r²SCAN with HSE06 band edges predicts that Zn on Al's site in InAlP2 (P-4m2) (remark: this method missed its lab check) has a highest thermodynamically stable charge state of 0.00 e and a minimum stable charge state of -1 e.
r2SCAN gives an O atom (bonded to 2 In and 1 Zn; 3.14 Å from the defect) at interstitial H (charge -1; as H on metal; nearest metals Zn at 1.7 Å, Ga at 1.9 Å, Zn at 2.4 Å, Ga at 2.5 Å and In at 3.4 Å) in amorphous phase of In-Ga-Zn-O with 1:2:1 cation stoichiometry (remark: not checked against measurements; a learned potential made the glass; usually not the lowest form at this charge; without the cell's charged background, about 0.2 eV higher per unit of positive charge; with the core hole its sign may differ) an O 1s XPS binding energy shift (initial-state approximation) referenced to the mean of all O sites in the defect-free film of -0.57 eV and an O 1s binding energy shift in the initial-state approximation, relative to the same atom without the defect of 0.02 eV.
ωB97M(2) with measured sublimation enthalpies predicts that the reaction Ru(PhEt)(chd)(g) + 7 N2H4(g) → Ru(s) + 14 HCN(g) + 16 H2(g) (PhEt: ethylbenzene, chd: 1,3-cyclohexadiene) (remark: the same calculation in ωB97M-V missed its lab check) has a ΔH(298 K) of reaction of 11.21 eV.
HSE06 gives N on Ge's site with added H near the interface of pseudomorphic Si0.5Ge0.5 on Si(001) (Si0.5Ge0.5 side of interface 1, d = 3.1 Å) (remark: one site in one model; the passivant doesn't stay bonded at the defect; this method missed its lab check) a Fermi level position above the Si0.5Ge0.5 VBM where the stable charge state changes between 0 and -1 of 0.51 eV.
DD-r²SCAN gives Ag on Si's site in 3C-SiC (F-43m) (net spin 3 μB at charge 0 and 2 μB at charge -1) (remark: the spin is unsure; from an extrapolated curve; such barriers missed their lab check, and real ones can be far lower) a classical electron capture barrier at charge 0 from the configuration coordinate diagram of 0.28 eV.
PBEsol ΔSCF on r²SCAN geometries gives Al on Hf's site next to La on Hf's site in monoclinic HfO2 (P21/c) (charge -2, atom: O with 1 Al at 1.83 Å, 1 Hf at 2.06 Å and 1 La at 2.30 Å, 1.8 Å from the defect) (remark: such values missed their lab check) a ΔE_B(O 1s) relative to the same site in the perfect lattice of -0.99 eV and an O 1s core-level binding energy shift relative to the average over O sites in the perfect crystal of -1.23 eV.
harmonic transition-state theory on r²SCAN+rVV10//rev-vdW-DF2 predicts that *RhCl(CO)2 + *H → *Rh(CO)2 + *HCl on Rh(100) (remark: the same calculation in rev-vdW-DF2 missed its lab check on barriers; close to its periodic image, so may depend on the cell's size; the path's real top is probably higher; only an estimate, as no saddle converged; a reactant or product has no intact minimum) has a base-10 logarithm of the per-site forward rate constant in s⁻¹ at 200 °C and unit coverages of -4.0, a base-10 logarithm of the per-site forward rate constant in s⁻¹ at 300 °C and unit coverages of -0.8 and a base-10 logarithm of the per-site forward rate constant in s⁻¹ at 400 °C and unit coverages of 1.5.
ωB97M-V/SMD//B3LYP-D4 with no outer waters predicts that the reaction [CoI(H2O)5]⁺ + I⁻ ⇌ [CoI2(H2O)4] + H2O in aqueous solution (remark: this method missed its lab check; the method's mean absolute error on like measurements is 9.3 log units) has a log K for binding at 25 °C of 1.0 and a standard reaction free energy ΔG° at 25 °C of -5.6 kJ mol⁻¹.
HSE06-D3(BJ)//r²SCAN+rVV10 gives the reaction Zn-O-H* + ZnEt2 → Zn-O-ZnEt* + C2H6 (next cycle's ligand exchange; following O-H* + ZnMe2 → O-ZnMe* + CH4 and then O-ZnMe* + H2O → O-Zn(OH)* + CH4; the grafted Zn is bonded to one O and one OH of the surface) on α-cristobalite SiO2(101) with 4.9 single silanols per nm² (1.63 nm² cell) (remark: the reference surface relaxed to a lower form) a theoretical electronic gap of the thin slab model with its surface states prior to the reaction step of 6.88 eV, an energy of the slab's highest occupied state with respect to vacuum prior to reaction of -8.47 eV, a vacuum-aligned lowest empty level of the slab before the surface reaction of -1.59 eV, a theoretical gap between the highest occupied and lowest unoccupied levels of the thin slab at the transition state (surface states included) of 4.86 eV, a theoretical E_gap (thin slab, incl. surface states, after reaction, any gas product removed) of 5.68 eV and an energy of the slab's highest occupied state with respect to vacuum after reaction and desorption of any gaseous byproduct of -7.21 eV.
r2SCAN gives C at the Cu(111)/3C-SiC(111) coincidence interface with Si-terminated SiC (one impurity atom per 0.72 nm², near-coincidence match of 13:9 surface cells, in-plane rotation 13.9°, misfit accommodated by straining SiC -1.4% and -1.4%) (remark: not checked against measurements; an idealized interface, with no sites tried inside the SiC) a minimum segregation energy over all sites, relative to an interstitial site in bulk Cu (negative if bound) of -0.48 eV.
harmonic transition-state theory on RPBE//rev-vdW-DF2 predicts that the reaction Al(CH3)* → Al* + CH3* on Al/Rh-terminated RhAl(110) precovered with 5.9 P per nm² (1.01 nm² cell) (remark: the surface itself rearranges; the barrier may be too low, as DFT didn't follow the whole path) has a log₁₀ of the forward rate constant k_f (s⁻¹) at 200 °C of -3.4, a log₁₀ of the forward rate constant k_f (s⁻¹) at 300 °C of -0.6, a log₁₀ of the forward rate constant k_f (s⁻¹) at 400 °C of 1.3 and a log₁₀(k_−1/s⁻¹), reverse step, per site with θ = 1 for each reacting adsorbate, T = 300 °C of 1.7.
r2SCAN predicts that a Ga atom (bonded to 4 O; 3.98 Å from the defect) at an O vacancy (charge 0; the missing O was bonded to 2 Ga and 1 Zn; nearest metals Ga at 1.5 Å, Ga at 1.6 Å, Zn at 2.2 Å, Zn at 3.6 Å and Zn at 3.6 Å) in amorphous phase of In-Ga-Zn-O with 1:4:1 cation stoichiometry (remark: such values missed their lab check; a learned potential made the glass) has a NQCC C_Q for Ga-71 of -26.1 MHz and an asymmetry parameter of the nuclear quadrupole interaction of 0.55.
r2SCAN predicts that a Co atom occupying a Ge lattice site in rutile germanium oxide (P4_2/mnm, No. 136) (spin magnetic moments of 0 and 1 μB in charge states -1 and -2, respectively, metastable in charge state -2) (remark: a lower electronic state was found; one charge would lose its carrier to a band) has a configuration-coordinate difference ΔQ between the q = -1 and q = -2 equilibrium geometries of 1.16 amu^½ Å and a max. atomic displacement, -1/-2 of 0.10 Å.
LAK on r²SCAN geometries predicts that Se-doped GaP (F-43m, 3.9×10²⁰ cm⁻³, 1.56% of P sites substituted) (periodically repeated neutral dopants, lattice constants fixed at the undoped r2SCAN values, no SOC) (remark: not checked against measurements) has a free-electron-to-donor ratio n/N_D of 1.
r²SCAN+rVV10 predicts that the ligand transfer F* + HCl → Cl* + HF, which hands Cl to a top Sn atom (originally bonded to 5 O and 1 F) on rutile SnO2(110) fluorinated to a coverage of 9.3 F atoms/nm² (cell area 1.29 nm²) (remark: sensitive to the slab's thickness) has a ZPE correction to the activation energy from the adsorbed state of -0.03 eV, a ΔZPE‡ (separated reactants → TS) of 0.01 eV, a ZPE correction to the adsorption energy before reaction of 0.04 eV and a reaction ZPE change, ΔZPE_rxn (separated products minus separated reactants) of 0.04 eV.
r²SCAN+rVV10 gives the etch step (*N)(*O)2Si(NH2) + H2O(g) → (*N)(*O)2Si(OH) + NH3(g) (H2O replacing NH2) on amorphous Si2N2O terminated with 1.7 NH2, 3.4 OH and 3.4 NH groups per nm² (attack on the 1.71 Å bond of the Si with pre-reaction bonds to O (1.63, 1.64 Å) and N (1.71, 1.72 Å), in a cell of 1.18 nm²) (remark: its edge-sharing tetrahedra may be unusually reactive; one patch of a glass that a learned potential made; one site of one small amorphous model; the surface is metastable, as it has a lower form) an E_HOMO − E_vac of the slab (after the step, any gaseous product desorbed) of -6.00 eV, a bottom of the slab's unoccupied states relative to vacuum at the end of the step, with any evolved gas removed of -1.53 eV and a change in outward dipole moment per cell after the reaction step and removal of any gaseous product, relative to the surface before the step of -0.26 e Å.